First-principles data

rhombohedral ordered Hg₀.₈Zn₀.₂Se in R3m, #160, -1% uniaxial strain along [0001] by MACE-MPA-0 (machine-learned potential) -> energy relative to the unstrained structure 0.556 meV per atom, uniaxial stress (tension positive) -0.599 GPa